DFT results

* Y₄IrSn₃ intermetallic (#25): DFT-r2SCAN average Bader charge of Y 1.59 e, average Bader charge of Ir -2.22 e, average Bader charge of Sn -1.38 e
* Nd₂HgO₄ (neodymium mercury oxide) (#12): DFT-r2SCAN average Bader charge of Nd 2.20 e, average Bader charge of Hg 0.83 e, average Bader charge of O -1.31 e
* Ta₃Ru₄ intermetallic (#62): DFT-r2SCAN average Bader charge of Ta 1.32 e, average Bader charge of Ru -0.99 e
* Li2ScNpO6 (R3): DFT-r2SCAN average Bader charge of Li 0.91 e, average Bader charge of Sc 2.14 e, average Bader charge of Np 2.95 e, average Bader charge of O -1.15 e
* Na₃AlB₂O₆ (#164): DFT-r2SCAN average Bader charge of Na 0.88 e, average Bader charge of Al 2.62 e, average Bader charge of B 2.41 e, average Bader charge of O -1.68 e
* Ba₃Sr₃Ca₈ intermetallic (#12): DFT-r2SCAN average Bader charge of Ba 0.46 e, average Bader charge of Sr 0.32 e, average Bader charge of Ca -0.23 e
* CaAcAl3O7 (P21): DFT-r2SCAN average Bader charge of Ca 1.65 e, average Bader charge of Al 2.55 e, average Bader charge of Ac 2.33 e, average Bader charge of O -1.66 e
* HfRuRh₂B (hafnium ruthenium rhodium boride) (#123): DFT-r2SCAN average Bader charge of Hf 1.86 e, average Bader charge of Ru -0.51 e, average Bader charge of Rh -0.65 e, average Bader charge of B -0.06 e
* C₄H₆N₄O₄ (#2): r²SCAN+rVV10 average Bader charge of C 0.93 e, average Bader charge of H 0.40 e, average Bader charge of O -0.74 e, average Bader charge of N -0.78 e
* Cs₃P₆N₁₁ (#213): DFT-r2SCAN average Bader charge of Cs 0.85 e, average Bader charge of P 3.63 e, average Bader charge of N -2.21 e
* Ba₂PdCu₃Ge₄ (barium palladium copper germanide) (#115): DFT-r2SCAN average Bader charge of Ba 1.25 e, average Bader charge of Pd -0.59 e, average Bader charge of Cu -0.19 e, average Bader charge of Ge -0.33 e
* Sc₂CoSn₂ intermetallic (#72): DFT-r2SCAN average Bader charge of Sc 1.47 e, average Bader charge of Co -0.94 e, average Bader charge of Sn -1.00 e
* CeCuSn intermetallic (#186): DFT-r2SCAN average Bader charge of Ce 1.42 e, average Bader charge of Cu -0.53 e, average Bader charge of Sn -0.89 e
* MnPd₅Zn₆ intermetallic (#71): DFT-r2SCAN average Bader charge of Mn 0.68 e, average Bader charge of Pd -0.56 e, average Bader charge of Zn 0.36 e
* SrGeN2 (P21/c): DFT-r2SCAN average Bader charge of Sr 1.54 e, average Bader charge of Ge 1.95 e, average Bader charge of N -1.75 e
* TaZn (Cmme): DFT-r2SCAN average Bader charge of Ta 0.28 e, average Bader charge of Zn -0.28 e
* Ni₅Al₃Ge₂ (nickel aluminum germanide) (#63): DFT-r2SCAN average Bader charge of Ni -1.13 e, average Bader charge of Al 1.86 e, average Bader charge of Ge 0.03 e
* Nb₃MoP₆O₂₄ (#146): r²SCAN+U average Bader charge of Nb 3.03 e, average Bader charge of Mo 2.19 e, average Bader charge of P 3.92 e, average Bader charge of O -1.45 e
* YbAu intermetallic (#62): DFT-r2SCAN average Bader charge of Yb 1.40 e, average Bader charge of Au -1.40 e
* Ba5Ca2Nb3O15 (I4/m): DFT-r2SCAN average Bader charge of Ba 1.60 e, average Bader charge of Ca 1.57 e, average Bader charge of Nb 2.82 e, average Bader charge of O -1.31 e
* Mg₅Nb₃N₈ (magnesium niobium nitride) (#166): DFT-r2SCAN average Bader charge of Mg 1.72 e, average Bader charge of Nb 2.33 e, average Bader charge of N -1.95 e
* Al₂Rb₂As₂O₇ (#164): DFT-r2SCAN average Bader charge of Rb 0.87 e, average Bader charge of Al 2.57 e, average Bader charge of As 1.76 e, average Bader charge of O -1.49 e
* CuAgIn2 (Imm2): DFT-r2SCAN average Bader charge of Cu -0.20 e, average Bader charge of Ag -0.30 e, average Bader charge of In 0.25 e
* Na2CuZnF8 (Cmmm): DFT-r2SCAN average Bader charge of Na 0.91 e, average Bader charge of Cu 1.80 e, average Bader charge of Zn 1.67 e, average Bader charge of F -0.66 e